DFT results

A sheet of MoReTe4 was studied in PBEsol, where its work function equals 4.43 eV.